Calculated properties

## VFe₂O₄F₂ (space group #136)
r²SCAN+U results
largest altermagnetic splitting: 0.73 eV
mean altermagnetic splitting: 0.028 eV
lead of the best altermagnetic order over the best other: 0.7 meV per magnetic atom

## NaPrMn2O6 (space group Pmn21)
r²SCAN results
largest altermagnetic splitting: 0.18 eV
mean altermagnetic splitting: 0.016 eV
lead of the best altermagnetic order over the best other: 5.6 meV per magnetic atom

## LuRuO4 (space group P21/c)
r²SCAN results
largest altermagnetic splitting: 0.21 eV
mean altermagnetic splitting: 0.039 eV
lead of the best altermagnetic order over the best other: 6.3 meV per magnetic atom

## TcNbO₄ (space group #4)
r²SCAN results
largest altermagnetic splitting: 0.53 eV
mean altermagnetic splitting: 0.115 eV
lead of the best altermagnetic order over the best other: -1.4 meV per magnetic atom

## Mn₂GeO₆ (space group #4)
r²SCAN results
largest altermagnetic splitting: 0.28 eV
mean altermagnetic splitting: 0.052 eV
lead of the best altermagnetic order over the best other: 5.7 meV per magnetic atom

## FeSiN₂ (space group #33)
r²SCAN results
largest altermagnetic splitting: 0.04 eV
mean altermagnetic splitting: 0.008 eV
lead of the best altermagnetic order over the best other: 73.2 meV per magnetic atom

## Ca2MnFeO5 (space group Pmc21)
r²SCAN results
largest altermagnetic splitting: 0.06 eV
mean altermagnetic splitting: 0.013 eV
lead of the best altermagnetic order over the best other: 7.6 meV per magnetic atom

## MnOHF (space group #31)
r²SCAN+U results
largest altermagnetic splitting: 0.18 eV
mean altermagnetic splitting: 0.039 eV
lead of the best altermagnetic order over the best other: 6.7 meV per magnetic atom

## MnCaO₂ (space group #15)
r²SCAN+U results
largest altermagnetic splitting: 0.14 eV
mean altermagnetic splitting: 0.028 eV
lead of the best altermagnetic order over the best other: 0.0 meV per magnetic atom

## FeAsO₄ (space group #109)
r²SCAN+rVV10 results
largest altermagnetic splitting: 0.92 eV
mean altermagnetic splitting: 0.233 eV
lead of the best altermagnetic order over the best other: 15.5 meV per magnetic atom

## CoBrCl (space group #24)
r²SCAN+U results
largest altermagnetic splitting: 0.34 eV
mean altermagnetic splitting: 0.061 eV
lead of the best altermagnetic order over the best other: 5.4 meV per magnetic atom

## Mn₂CoF₆ (space group #136)
r²SCAN+U results
largest altermagnetic splitting: 0.23 eV
mean altermagnetic splitting: 0.048 eV
lead of the best altermagnetic order over the best other: 4.8 meV per magnetic atom

## Cr₂Cs₂Cl₅F (space group #9)
r²SCAN+U+rVV10 results
largest altermagnetic splitting: 0.24 eV
mean altermagnetic splitting: 0.073 eV
lead of the best altermagnetic order over the best other: 12.2 meV per magnetic atom

## CoNaF₄ (space group #43)
r²SCAN+U results
largest altermagnetic splitting: 0.24 eV
mean altermagnetic splitting: 0.045 eV
lead of the best altermagnetic order over the best other: 17.5 meV per magnetic atom

## Mn₃Se₂S (space group #63)
r²SCAN+rVV10 results
largest altermagnetic splitting: 0.97 eV
mean altermagnetic splitting: 0.218 eV
lead of the best altermagnetic order over the best other: 32.6 meV per magnetic atom

## FeCuBr₄ (space group #112)
r²SCAN+rVV10 results
largest altermagnetic splitting: 0.31 eV
mean altermagnetic splitting: 0.032 eV
lead of the best altermagnetic order over the best other: 2.5 meV per magnetic atom

## NiRbO₂ (space group #33)
r²SCAN+U results
largest altermagnetic splitting: 0.11 eV
mean altermagnetic splitting: 0.014 eV
lead of the best altermagnetic order over the best other: 45.8 meV per magnetic atom

## PdCuCsF₆ (space group #15)
r²SCAN results
largest altermagnetic splitting: 0.23 eV
mean altermagnetic splitting: 0.045 eV
lead of the best altermagnetic order over the best other: 1.2 meV per magnetic atom

## Ni₂ZnO₄ (space group #74)
r²SCAN+U results
largest altermagnetic splitting: 0.49 eV
mean altermagnetic splitting: 0.033 eV
lead of the best altermagnetic order over the best other: 24.9 meV per magnetic atom

## ordered MnSe₀.₅S₀.₅ (space group #122)
r²SCAN+rVV10 results
largest altermagnetic splitting: 0.19 eV
mean altermagnetic splitting: 0.031 eV
lead of the best altermagnetic order over the best other: 4.2 meV per magnetic atom

## Ni₃Mg₄O₈ (space group #139)
r²SCAN+U results
largest altermagnetic splitting: 0.38 eV
mean altermagnetic splitting: 0.054 eV
lead of the best altermagnetic order over the best other: 33.9 meV per magnetic atom

## CoMn₂NaPH₅ (space group #107)
r²SCAN+rVV10 results
largest altermagnetic splitting: 0.67 eV
mean altermagnetic splitting: 0.278 eV
lead of the best altermagnetic order over the best other: 14.0 meV per magnetic atom

## BaLaCuO₅B (space group #100)
r²SCAN results
largest altermagnetic splitting: 0.04 eV
mean altermagnetic splitting: 0.011 eV
lead of the best altermagnetic order over the best other: 0.0 meV per magnetic atom

## CoKO₂ (space group #122)
r²SCAN results
largest altermagnetic splitting: 0.05 eV
lead of the best altermagnetic order over the best other: 144.3 meV per magnetic atom

## Fe₂Mn₂Cu₂PbS₇ (space group #5)
r²SCAN results
largest altermagnetic splitting: 0.26 eV
mean altermagnetic splitting: 0.038 eV
lead of the best altermagnetic order over the best other: 21.4 meV per magnetic atom

## NiFeO₅P (space group #15)
r²SCAN results
largest altermagnetic splitting: 0.42 eV
mean altermagnetic splitting: 0.074 eV
lead of the best altermagnetic order over the best other: 28.6 meV per magnetic atom

## CoBr₂ (space group #122)
r²SCAN+U+rVV10 results
largest altermagnetic splitting: 0.19 eV
lead of the best altermagnetic order over the best other: 5.7 meV per magnetic atom

## Mn₂SbN₃ (space group #36)
r²SCAN results
largest altermagnetic splitting: 0.36 eV
mean altermagnetic splitting: 0.046 eV
lead of the best altermagnetic order over the best other: 3.9 meV per magnetic atom

## Dy2CoTcO6 (space group P21/m)
r²SCAN results
largest altermagnetic splitting: 0.12 eV
mean altermagnetic splitting: 0.016 eV
lead of the best altermagnetic order over the best other: 8.3 meV per magnetic atom

## CuFe2O2F4 (space group P42/mnm)
r²SCAN+rVV10 results
largest altermagnetic splitting: 0.46 eV
mean altermagnetic splitting: 0.059 eV
lead of the best altermagnetic order over the best other: 20.5 meV per magnetic atom

## CrMn₂BrCl₅ (space group #31)
r²SCAN+U+rVV10 results
largest altermagnetic splitting: 0.28 eV
mean altermagnetic splitting: 0.122 eV

## MnNaHO (space group #24)
r²SCAN results
largest altermagnetic splitting: 0.31 eV
mean altermagnetic splitting: 0.086 eV
lead of the best altermagnetic order over the best other: 32.9 meV per magnetic atom